First-principles data

Task: estimate the rev-vdW-DF2 result for W(NtBu)2(NMe2)2 adsorbed on bare Ru(0001) (coverage 0.63 per nm², intact) (remark: the same calculation in r2SCAN+rVV10 missed its lab check; partly dissociated, with a bond stretched by over 18%; at best metastable, as a reacted form is lower in r2SCAN+rVV10).
Answer: energy of adsorption, negative when adsorption is favorable -3.33 eV

Q: What does rev-vdW-DF2//r²SCAN+rVV10 give for CF2 adsorbed on α-cristobalite SiO2(101) with 4.9 single silanols per nm² (coverage 0.61 per nm², intact) (remark: the same calculation in r2SCAN+rVV10 missed its lab check; at best metastable, as a reacted form is lower in r2SCAN+rVV10)?
A: The energy of adsorption, negative when adsorption is favorable is -0.35 eV.

Q: What does RPBE//rev-vdW-DF2 give for Zn(C2H5)F on the (110) surface of molybdenum (remark: the same calculation in rev-vdW-DF2 missed its lab check; some starts fell apart, so it may be short-lived)?
A: The E_ad (negative = bound) is -0.53 eV and the formation energy relative to Zn(s), CH4(g), HF(g) and H2(g) is 1.13 eV.

Q: What does r²SCAN+rVV10 give for PCl3 precursor or gas species adsorbed on hydroxylated anatase TiO2(001), terminal OH site density 4.7/nm² (coverage 0.78 per nm², intact) (remark: not checked against measurements; the real surface's reconstruction is left out)?
A: The energy of adsorption, negative when adsorption is favorable is -0.54 eV.

Q: What does RPBE-D3//r²SCAN+rVV10 give for MeSO3H adsorbed on Si(100)-(2×1), with one OH and one H on each dimer, and every OH on the same side of the row (coverage 0.85 per nm², intact) (remark: not checked against measurements; at best metastable, as a reacted form is lower in r2SCAN+rVV10)?
A: The energy of adsorption, negative when adsorption is favorable is -0.74 eV.

Q: What does RPA+rSE@PBEsol//r²SCAN+rVV10 give for SiMe3(NMe2) adsorbed on amorphous Al2O3 with 7.2 OH per nm² (coverage 0.90 per nm², intact) (remark: not checked against measurements; one small patch, and a learned potential made the glass; the surface is metastable, as it has a lower form)?
A: The energy of adsorption, negative when adsorption is favorable is -1.20 eV.

Q: What does RPBE-D3//r²SCAN+rVV10 give for hexafluoroacetylacetone (enol) adsorbed on a free sheet of graphene (coverage 0.77 per nm², intact) (remark: not checked against measurements)?
A: The energy of adsorption, negative when adsorption is favorable is -0.41 eV.

Task: estimate the r²SCAN+rVV10 result for Ti(OMe)4 adsorbed on amorphous HfO2 with 6.7 OH per nm² (coverage 0.84 per nm², intact) (remark: not checked against measurements; one small patch, and a learned potential made the glass; counts from the monomer, though the vapour can be largely dimers; a bond of the surface opens).
Answer: energy of adsorption, negative when adsorption is favorable -2.57 eV

Q: What does RPBE//rev-vdW-DF2 give for NiI2* on Ni/Si-terminated NiSi(111) (remark: the same calculation in rev-vdW-DF2 missed its lab check; some starts fell apart, so it may be short-lived)?
A: The E_ad (negative = bound) is -2.93 eV and the formation energy relative to Ni(s), HI(g) and H2(g) is -2.54 eV.

Q: What does ωB97M-V//r²SCAN+rVV10 give for Pt(MeCp)Me3 adsorbed on amorphous Si3N4 with 4.3 NH2 and 4.3 NH per nm² (coverage 0.86 per nm², intact) (remark: not checked against measurements; one small patch, and a learned potential made the glass; the surface is metastable, as it has a lower form)?
A: The energy of adsorption, negative when adsorption is favorable is -0.88 eV.

Task: estimate the RPBE//rev-vdW-DF2 result for H2 adsorbed on Ir(111) precovered with 2.9 CH2CHCH2 per nm² (1.03 nm² cell) (remark: the same calculation in rev-vdW-DF2 missed its lab check on clean surfaces).
Answer: E_ad (negative = bound) 0.07 eV and E_ads − E_ads(clean surface), positive if weaker 0.05 eV

Task: estimate the r²SCAN+rVV10//rev-vdW-DF2 result for AlH2Br adsorbed on the Al-terminated (110) surface of γ-TiAl (remark: the same calculation in rev-vdW-DF2 missed its lab check; a bond is so stretched that an adsorbate may be little more than its pieces; the slab's lower magnetic state isn't used).
Answer: E_ad (negative = bound) -2.42 eV and formation energy relative to Al(s), HBr(g) and H2(g) -2.52 eV

Q: What does rev-vdW-DF2 give for SiMe3F adsorbed on bare cubic TaN(100), distorted (coverage 0.65 per nm², intact) (remark: the same calculation in r2SCAN+rVV10 missed its lab check; the thin slab distorts; the surface is metastable, as it has a lower form; at best metastable, as a reacted form is lower in r2SCAN+rVV10)?
A: The energy of adsorption, negative when adsorption is favorable is -0.71 eV.

Task: estimate the r²SCAN+rVV10//rev-vdW-DF2 result for O2 adsorbed on the Rh(211) surface precovered with 16.9 × 10^14 O atoms/cm² (1.07 nm² cell) (remark: the same calculation in rev-vdW-DF2 missed its lab check on clean surfaces; the surface itself rearranges; the energy of spin polarization is rev-vdW-DF2's; the layer rearranges into a higher form than its reference, and a lower one may exist; the layer has a lower arrangement that the search missed; may include a further rebuilding of the surface; the layer is metastable; the slab's lower magnetic state isn't used).
Answer: E_ad (negative = bound) -2.27 eV

Q: What does r²SCAN+rVV10 give for adsorption system of TiBr4 on hydroxylated ZrO2(-111) (monoclinic phase), 4.5 bridging OH nm^-2 (coverage 0.75 per nm², intact) (remark: not checked against measurements; a bond of the surface opens)?
A: The energy of adsorption, negative when adsorption is favorable is -2.78 eV.

Task: estimate the rev-vdW-DF2 result for the HF adsorbate on a bare (001)-oriented slab of β-Mo2N-structured tetragonal W2N (coverage 0.68 per nm², intact) (remark: the same calculation in r2SCAN+rVV10 missed its lab check; the surface is metastable, as it has a lower form; at best metastable, as a reacted form is lower in r2SCAN+rVV10).
Answer: energy of adsorption, negative when adsorption is favorable -0.50 eV